drift-diffusion with the PBEsol/HSE06 barrier run on TiN on 2.75 nm HfO2 and 0.4 nm SiO2, cap plane with 1 Sc, oxygen plane with 3 vacant, contact plane with 4 vacant finished: threshold voltage (Vt) = 0.0437 V, areal carrier density in the channel = 11.4 10¹²/cm²
r²SCAN run on Sr2ScSn2 (P4/mbm) finished: maximum atomic magnetic moment μ_max = 0.24 Bohr magnetons, μ_0M_s = 0.00 T, energy by which FM order is favored over the best competing order = -3 meV per magnetic atom
r²SCAN+rVV10 run on Zr2Nb2Pb2C3 (P-3m1), (0001) face finished: γ_surf = 0.24 J/m2
HSE (33% exact exchange) defect energies with mass action run on zinc-doped CuGaSe2 with a dopant concentration of 10^20.7 cm⁻³, grown at 950 °C with anion and copper shares of 1 and 1 respectively finished: common logarithm of the number of holes per cubic centimeter = 20.00, common logarithm of the compensating charge per cubic centimetre = 20.31, log10 of the solid solubility limit in atoms/cm³ = 20.86, μ − μ_sat = -0.0404 eV
r²SCAN run on Ba3Sb2O3 (R-3) finished: density = 4.57 g/cm³, E_hull (compound itself excluded from the hull) = 257 meV per atom, atomisation energy per atom = 4.33 eV per atom
band alignment in G0W0 (on r²SCAN's bands) run on Na2ZrCl6 (R-3), (0001) surface finished: ionization energy (G0W0) = 9.98 eV, one-shot GW electron affinity at the most stable facet = 3.42 eV
r²SCAN run on EuNbF6 (P-1) finished: computed direct gap E_g^dir = 0.07 eV
r²SCAN+rVV10 run on K2La6Te7 (Fm-3m) finished: computed band gap = 0.00 eV